First-principles data

We ran transition-state theory on r2SCAN+rVV10 (no better than guessing on published processes) on the initial uptake of RuO4 after the inhibitor ethanol (100 Pa; a full layer wherever it stays) on adsorbate-free TiN(100) paired with non-crystalline SiO₂ bearing 4.1 OH per square nanometre (precursor at 10 Pa) (remark: this method missed its lab check on sticking probabilities; first steps on ideal surfaces, not a film's selectivity; one patch of a glass that a learned potential made; the limits are for a further step that takes 1 s or no time; the slab has a lower form; this approach missed its lab check on selectivity; uptake on TiN(100) is rough) and found that its lower-bound estimate of the decadic logarithm of the uptake-rate ratio of TiN(100) to SiO₂ at 150 °C is 11.3, its lower-bound estimate of the decadic logarithm of the uptake-rate ratio of TiN(100) to SiO₂ at 250 °C is 10.0, its lower-bound estimate of the decadic logarithm of the uptake-rate ratio of TiN(100) to SiO₂ at 350 °C is 9.1, its upper limit of the common logarithm of the ratio of the uptake rate on the (100) surface of TiN to that on SiO₂ at 150 °C is 23.4, its upper limit of the common logarithm of the ratio of the uptake rate on the (100) surface of TiN to that on SiO₂ at 250 °C is 22.0 and its upper limit of the common logarithm of the ratio of the uptake rate on the (100) surface of TiN to that on SiO₂ at 350 °C is 21.1.